Calculated properties

compound, symmetry, system, method, remark, N(E) within ~0.4 eV of E_F [states/eV per atom], net spin magnetic moment per cell [μ_B], spin polarization ratio near the Fermi energy [%]
Co2La, Fd-3m, "Ni at the Co position (NiCo), site fraction 1/16", DFT (PBEsol), doubtful, 1.455, 0.000, -1.26